Calculated properties

Task: estimate the RPBE//rev-vdW-DF2 result for the reaction CHNH2* → CHNH* + H* on Si-terminated CoSi2(111) (remark: not checked against measurements).
Answer: energy change of the surface reaction, each species adsorbed on its own -0.25 eV

Q: What does CCSD(T)//ωB97X-D3(BJ) give for the gas-phase DI channel e⁻ + CBrI → 2e⁻ + CI⁺ + Br?
A: The thermochemical threshold at 0 K is 11.05 eV.

Task: estimate the r2SCAN meta-GGA result for interstitial Rb in amorphous InGaZnO₄ (charge state +1, averaged over the lowest-energy site in each cell) (remark: a learned potential made the glass).
Answer: electrons lost by Rb according to Bader charge analysis 0.83 e and net spin moment 0 μB

Task: estimate the r2SCAN+rVV10 result for a C atom (in C2H7NSi; bonded to 3 H and N; one of 2 alike) of reacted SiH3(NMe2) (split into C2H7NSi (on Al and Ru) and 2 × H (on Ru)) on bare RuAl(110) surface (coverage = 1.00/nm2) (remark: other products may be lower).
Answer: shortest C–H bond length 1.09 angstrom, maximum C–H bond length 1.10 angstrom, bond length d(C-N) 1.47 angstrom and height h above the top non-H atom of the adsorbate-free slab 3.0 angstrom